DFT (r2SCAN) gives tetragonal MgAg2Se4 (No. 88) a crystal density of 5.869 g/cm³, a mean nearest-neighbour (NN) spacing of 2.541 Å, a unit-cell parameter a of 7.083 Å and a Mg–neighbour distance averaged over the 8 closest atoms of 2.912 Å.
DFT (r2SCAN) predicts that rhombohedral BeZnSe2 (No. 166) has a crystal density of 5.737 g/cm³, a mean nearest-neighbour (NN) spacing of 2.528 Å, a unit-cell parameter a of 3.611 Å, a cell length c of 17.86 Å and an average distance from the Be site to its 6 nearest neighbors of 2.492 Å.
r2SCAN+D3(BJ) gives TaSnS2Se2 (P3m1) a crystal density of 6.472 g/cm³, a mean nearest-neighbour (NN) spacing of 2.577 Å, a unit-cell parameter a of 3.513 Å, a cell length c of 12.53 Å and an average distance from the Sn site to its 6 nearest neighbors of 2.634 Å.
DFT (r2SCAN) predicts that trigonal K3LuBi2O8 (No. 164) has a crystal density of 5.594 g/cm³, a mean nearest-neighbour (NN) spacing of 2.141 Å, a unit-cell parameter a of 6.092 Å, a cell length c of 7.742 Å and an average distance from the Bi site to its 4 nearest neighbors of 1.988 Å.
DFT (r2SCAN) predicts that cubic Ru4Al3Ge (No. 229) has a crystal density of 8.737 g/cm³, a mean nearest-neighbour (NN) spacing of 2.582 Å, a unit-cell parameter a of 5.963 Å, an Al–neighbour distance averaged over the 8 closest atoms of 2.582 Å and a Ge–neighbour distance averaged over the 8 closest atoms of 2.582 Å.
hybrid DFT (HSE06) predicts that monoclinic Hg2MnZnS2Se2 (No. 8) (remark: not the ground state) has a crystal density of 6.141 g/cm³, a mean nearest-neighbour (NN) spacing of 2.480 Å, a unit-cell parameter a of 15.26 Å, a lattice constant b of 4.152 Å, a cell length c of 7.163 Å and a β angle of the conventional unit cell of 117.6 °.
DFT-PBEsol predicts that Ag2ZnSnS4 (I-42m) has a crystal density of 4.927 g/cm³, a mean nearest-neighbour (NN) spacing of 2.391 Å, a unit-cell parameter a of 5.474 Å, a cell length c of 11.88 Å and an average distance from the Zn site to its 4 nearest neighbors of 2.341 Å. When Ag2ZnSnS4 (I-42m) is measured, a = 5.786, c = 10.829 Å (pirquitasite, stannite type). When Ag2ZnSnS4 (pirquitasite, I-4) is measured, the density is 4.822 g/cm³ (calculated from X-ray cell, X-ray diffraction).
DFT (r2SCAN) gives monoclinic ScHf3Zr (No. 8) a crystal density of 9.762 g/cm³, a mean nearest-neighbour (NN) spacing of 3.150 Å, a unit-cell parameter a of 10.06 Å, a lattice constant b of 4.485 Å, a cell length c of 7.125 Å and a β angle of the conventional unit cell of 134.7 °.
DFT (r2SCAN) predicts that SrCaSnO4 (Pmc21) has a crystal density of 5.289 g/cm³, a mean nearest-neighbour (NN) spacing of 2.176 Å, a unit-cell parameter a of 3.314 Å, a lattice constant b of 5.925 Å, a cell length c of 9.925 Å and a Ca–neighbour distance averaged over the 7 closest atoms of 2.472 Å.
DFT (r2SCAN) gives monoclinic ordered In0.5Ga0.5B2N3 (No. 8) a crystal density of 4.418 g/cm³, a mean nearest-neighbour (NN) spacing of 1.560 Å, a unit-cell parameter a of 12.22 Å, a lattice constant b of 2.644 Å, a cell length c of 9.438 Å and a β angle of the conventional unit cell of 129.8 °.
DFT-PBEsol predicts that rhombohedral ScCuSeTe (No. 166) has a crystal density of 5.610 g/cm³, a mean nearest-neighbour (NN) spacing of 2.588 Å, a unit-cell parameter a of 4.017 Å, a cell length c of 40.03 Å and an average distance from the Sc site to its 10 nearest neighbors of 3.262 Å.
DFT (r2SCAN) predicts that ScAuC2 (Amm2) has a crystal density of 7.996 g/cm³, a mean nearest-neighbour (NN) spacing of 1.803 Å, a unit-cell parameter a of 3.226 Å, a lattice constant b of 4.246 Å, a cell length c of 8.063 Å and an average distance from the Au site to its 4 nearest neighbors of 2.335 Å.
DFT (r2SCAN) predicts that tetragonal Ti2Nb2N3 (No. 139) has a crystal density of 6.769 g/cm³, a mean nearest-neighbour (NN) spacing of 2.109 Å, a unit-cell parameter a of 4.292 Å, a cell length c of 8.620 Å and an average distance from the Nb site to its 4 nearest neighbors of 2.150 Å.
r2SCAN+rVV10 gives triclinic ordered WS0.5Se1.5 (No. 2) a crystal density of 8.534 g/cm³, a mean nearest-neighbour (NN) spacing of 2.476 Å, a unit-cell parameter a of 6.547 Å, a lattice constant b of 6.745 Å, a cell length c of 7.149 Å and an average distance from the W site to its 6 nearest neighbors of 2.537 Å.
DFT (r2SCAN) gives trigonal AgAlSe2 (No. 156) a crystal density of 5.678 g/cm³, a mean nearest-neighbour (NN) spacing of 2.550 Å, a unit-cell parameter a of 3.722 Å, a cell length c of 7.136 Å and a shortest Ag nearest-neighbor distance of 2.540 Å. In experiments on AgAlSe2 (chalcopyrite, I-42d), the density is 5.07 g/cm³ (X-ray).
DFT (r2SCAN) predicts that cubic WPt3 (No. 221) has a crystal density of 20.86 g/cm³, a mean nearest-neighbour (NN) spacing of 2.787 Å, a unit-cell parameter a of 3.942 Å and an average distance from the Pt site to its 12 nearest neighbors of 2.787 Å.
hybrid DFT (HSE06) gives CaCd2Zn2Se5 (R3m) a crystal density of 4.733 g/cm³, a mean nearest-neighbour (NN) spacing of 2.562 Å, a unit-cell parameter a of 4.249 Å, a cell length c of 53.22 Å and a mean distance between the Se site and its first-shell neighbors of 2.613 Å.
DFT-PBEsol predicts that ScZr2N3 (P-3m1) has a crystal density of 6.444 g/cm³, a mean nearest-neighbour (NN) spacing of 2.259 Å, a unit-cell parameter a of 3.200 Å, a cell length c of 7.829 Å and an average distance from the Sc site to its 6 nearest neighbors of 2.253 Å.
DFT (r2SCAN) predicts that trigonal RbLaPbF6 (No. 143) has a crystal density of 6.226 g/cm³, a mean nearest-neighbour (NN) spacing of 2.504 Å, a unit-cell parameter a of 6.641 Å, a cell length c of 3.810 Å and an average distance from the Rb site to its 9 nearest neighbors of 2.874 Å.
DFT (r2SCAN) predicts that hexagonal Sc3GaC (No. 194) has a crystal density of 3.964 g/cm³, a mean nearest-neighbour (NN) spacing of 2.391 Å, a unit-cell parameter a of 6.257 Å, a cell length c of 5.353 Å and an average distance from the C site to its 6 nearest neighbors of 2.206 Å.
DFT (r2SCAN) gives trigonal TiNbSi3C5 (No. 156) a crystal density of 4.048 g/cm³, a mean nearest-neighbour (NN) spacing of 1.928 Å, a unit-cell parameter a of 3.180 Å, a cell length c of 13.35 Å and an average distance from the Nb site to its 4 nearest neighbors of 2.064 Å.
DFT-PBEsol predicts that monoclinic KHF (No. 12) has a crystal density of 1.909 g/cm³, a mean nearest-neighbour (NN) spacing of 1.877 Å, a unit-cell parameter a of 5.224 Å, a lattice constant b of 5.212 Å, a β angle of the conventional unit cell of 97.21 ° and an average distance from the K site to its 5 nearest neighbors of 2.612 Å.
DFT (r2SCAN) predicts that orthorhombic ordered In0.6Al0.4As (No. 44) has a crystal density of 4.929 g/cm³, a mean nearest-neighbour (NN) spacing of 2.513 Å, a unit-cell parameter a of 4.191 Å, a lattice constant b of 20.95 Å, a cell length c of 5.933 Å and an average distance from the As site to its 4 nearest neighbors of 2.569 Å.
DFT (r2SCAN) predicts that cubic IrCu2Al (No. 216) has a crystal density of 11.26 g/cm³, a mean nearest-neighbour (NN) spacing of 2.550 Å, a unit-cell parameter a of 5.890 Å and an average distance from the Ir site to its 8 nearest neighbors of 2.550 Å.
DFT (r2SCAN) gives NbCo3S4 (P-43m) (remark: not the ground state; doubtful: the cells may be in different spin or electronic states, so their differences needn't come from the stated change) a crystal density of 4.285 g/cm³, a mean nearest-neighbour (NN) spacing of 2.330 Å, a unit-cell parameter a of 5.363 Å and an average distance from the Nb site to its 4 nearest neighbors of 2.340 Å.
DFT (r2SCAN) predicts that cubic Cu3VS4 (No. 215) has a crystal density of 4.332 g/cm³, a mean nearest-neighbour (NN) spacing of 2.228 Å, a unit-cell parameter a of 5.214 Å and an average distance from the V site to its 4 nearest neighbors of 2.199 Å. When it is measured, the density is 3.92 g/cm³ (sulvanite, calculated from unit cell, X-ray) and a = 5.38 Å (H2_4, diffraction).
DFT (r2SCAN) gives trigonal CsKBiF6 (No. 156) a crystal density of 4.993 g/cm³, a mean nearest-neighbour (NN) spacing of 2.308 Å, a unit-cell parameter a of 6.400 Å, a cell length c of 4.640 Å, a Cs–neighbour distance averaged over the 12 closest atoms of 3.141 Å and a K–neighbour distance averaged over the 12 closest atoms of 3.052 Å.
DFT (r2SCAN) gives tetragonal IrSn2 (No. 136) a crystal density of 9.599 g/cm³, a mean nearest-neighbour (NN) spacing of 2.604 Å, a unit-cell parameter a of 6.241 Å, a cell length c of 3.816 Å and a shortest Ir nearest-neighbor distance of 2.604 Å.
DFT (r2SCAN) gives hexagonal InAgZn (No. 187) a crystal density of 8.246 g/cm³, a mean nearest-neighbour (NN) spacing of 2.770 Å, a unit-cell parameter a of 4.527 Å, a cell length c of 3.268 Å and an average distance from the In site to its 14 nearest neighbors of 3.109 Å.
DFT-PBEsol gives orthorhombic Sr2Ni3 (No. 71) a crystal density of 5.992 g/cm³, a mean nearest-neighbour (NN) spacing of 2.660 Å, a unit-cell parameter a of 4.202 Å, a lattice constant b of 5.050 Å, a cell length c of 9.175 Å and a mean distance between the Ni site and its first-shell neighbors of 2.754 Å.
DFT (r2SCAN) predicts that hexagonal Ti6GaAs2 (No. 189) has a crystal density of 5.790 g/cm³, a mean nearest-neighbour (NN) spacing of 2.599 Å, a unit-cell parameter a of 6.837 Å, a cell length c of 3.591 Å and an average distance from the Ga site to its 6 nearest neighbors of 2.499 Å.
DFT-PBEsol predicts that orthorhombic VAu (No. 51) has a crystal density of 13.92 g/cm³, a mean nearest-neighbour (NN) spacing of 2.699 Å, a unit-cell parameter a of 4.439 Å, a lattice constant b of 2.700 Å, a cell length c of 4.936 Å and an average distance from the Au site to its 12 nearest neighbors of 2.763 Å.